Simulation summary

DFT (r2SCAN) run on Ni₂WAl (P1̄, No. 2) (remark: the magnetic order is undecided) finished: site magnetic moment (max.) = 0.35 Bohr magnetons, saturation magnetic polarisation Js = 0.04 T, spin polarization ratio at the Fermi energy (absolute value) = 16 %, energy advantage of parallel spin alignment over the best alternative arrangement = 0.0 meV per magnetic atom
DFT (r2SCAN) run on Cm6NiSbAs (P-6) finished: site magnetic moment (max.) = 7.23 Bohr magnetons, saturation magnetic polarisation Js = 2.27 T, spin polarization ratio at the Fermi energy (absolute value) = 22 %, energy advantage of parallel spin alignment over the best alternative arrangement = 23 meV per magnetic atom
DFT (r2SCAN) run on KBaNiIrO₆ (C2/m, No. 12) (remark: the magnetic order is undecided) finished: site magnetic moment (max.) = 1.70 Bohr magnetons, saturation magnetic polarisation Js = 0.00 T, energy advantage of parallel spin alignment over the best alternative arrangement = -1 meV per magnetic atom
r2SCAN+rVV10 run on MnTaNb₂S₆ (P6₃22, No. 182) finished: site magnetic moment (max.) = 4.08 Bohr magnetons, saturation magnetic polarisation Js = 0.28 T, spin polarization ratio at the Fermi energy (absolute value) = 55 %, energy advantage of parallel spin alignment over the best alternative arrangement = 16 meV per magnetic atom